Simulation summary

Task: estimate the r²SCAN result for tetragonal Sc2Au2Sn [#127] (structure optimized with r2SCAN).
Answer: Fermi velocity averaged over the Fermi surface 6.52 ×10⁵ m/s

Task: estimate the r2SCAN + spin-orbit coupling + Boltzmann transport with a constant mean free path result for Y3Cu4Sn4 [Immm] (r2SCAN structure, axes a < b < c) (remark: the same calculation in r2SCAN missed its lab check; so anisotropic that a polycrystal's value can lie far from the mean).
Answer: effective carrier density derived from the magnitude of the averaged Hall coefficient at 295 K 0.570 ×10²² cm⁻³ and carrier Hall mobility normalised to a mean free path of 1 nm at 295 K 3.24 cm² V⁻¹ s⁻¹

Q: What does optB88-vdW//rev-vdW-DF2 give for the H-transfer step from adsorbed CH3N(CH3)CH2C(CH3)(O)O to the Cu(111) surface, CH3N(CH3)CH2C(CH3)(O)O* → CH3N(CH2)CH2C(CH3)(O)O* + H* (remark: the same calculation in rev-vdW-DF2 missed its lab check)?
A: The activation energy from the adsorbed reactant is 0.97 eV.

Q: What does HSE06 on r2SCAN geometries give for an In atom (neighbours O at 2.08, 2.17, 2.18, 2.19 and 2.22 Å; nearest metal Zn at 2.92 Å; 2.35 Å from the defect) at an O vacancy (charge +1; the missing O was bonded to 2 In, 1 Ga and 1 Zn; nearest metals Ga at 1.7 Å, In at 2.4 Å, Zn at 2.6 Å, In at 2.8 Å and Zn at 3.2 Å) in amorphous InGaZnO4 (remark: not checked against measurements; a learned potential made the glass; this method's Ga and In couplings were 30 to 70% too small in two measured radicals; the isotropic part lacks core polarization; this form is never the stable one in HSE06)?
A: The isotropic hyperfine interaction with the indium-115 nucleus is 506 MHz, the ¹¹⁵In hyperfine coupling tensor principal component (smallest in magnitude) is 483 MHz, the principal ¹¹⁵In hyperfine coupling constant of intermediate magnitude is 485 MHz and the principal value of A(¹¹⁵In) with the largest magnitude is 550 MHz.